{"compound": "film of Co2MnSn (110) on Cr (110)", "method": "r2SCAN+rVV10", "work of separation [J/m²]": 4.87, "shortest distance across [Å]": 2.48, "contact potential [eV]": -0.23}
{"compound": "film of Cu3Sn (021) on 1T'-MoTe2 (001)", "method": "r2SCAN+rVV10", "work of separation [J/m²]": 0.71, "shortest distance across [Å]": 2.58, "contact potential [eV]": -0.26}
{"compound": "film of SrSn (010) on Au (111)", "method": "r2SCAN+rVV10", "work of separation [J/m²]": 1.53, "shortest distance across [Å]": 2.88, "contact potential [eV]": -3.26}
{"compound": "film of BaMoO4 (112) on Ge4As2Te7 (0001)", "method": "r2SCAN+rVV10", "work of separation [J/m²]": 0.41, "shortest distance across [Å]": 2.82, "interface dipole [eV]": -0.07}
{"compound": "film of AlInN2 (010) [wurtzite (10-10)] on TaBO4 (100)", "method": "r2SCAN+rVV10", "work of separation [J/m²]": 1.02, "shortest distance across [Å]": 1.94, "interface dipole [eV]": -1.16}
{"compound": "I-42m Cu2HgSiTe4(001) on Pnma MoO3(100)", "method": "r2SCAN+rVV10", "work of separation [J/m²]": 0.40, "shortest distance across [Å]": 1.90, "interface dipole [eV]": -2.03}
{"compound": "film of PrAlO3 (0001) on WS2 (0001)", "method": "r2SCAN+rVV10", "work of separation [J/m²]": 0.39, "shortest distance across [Å]": 2.87, "interface dipole [eV]": 0.01}
{"compound": "film of HfB2 (11-20) on CaGe2O5 (100)", "method": "r2SCAN+rVV10", "remark": "this method failed a lab check: work of separation", "work of separation [J/m²]": 2.26}
{"compound": "P63/mmc VP(10-10) on R-3m RbNdSe2(0001)", "method": "r2SCAN+rVV10", "remark": "this method failed a lab check: work of separation", "work of separation [J/m²]": 0.30}
{"compound": "Rh (111)–tetragonal zirconia-structured HfO2 (101) interface", "method": "r2SCAN+rVV10", "remark": "this method failed a lab check: a work of adhesion's change between two substrates", "work of separation [J/m²]": 1.54, "work of adhesion (at most twice the metal's surface energy) [J/m²]": 1.54, "contact angle [degrees]": 115}
{"compound": "film of Zr5Te4 (110) on Ir (100)", "method": "r2SCAN+rVV10", "work of separation [J/m²]": 2.87, "shortest distance across [Å]": 2.56, "contact potential [eV]": -2.08}
{"compound": "Ag (001)–SnO2 (110) interface", "method": "r2SCAN+rVV10", "remark": "this method failed a lab check: a work of adhesion's change between two substrates", "work of separation [J/m²]": 1.36, "work of adhesion (at most twice the metal's surface energy) [J/m²]": 1.36, "contact angle [degrees]": 87}